Calculated properties

titanium telluride (TiTe5) (Cmcm) | optB86b-vdW | volume per atom: 31.4 Å³ per atom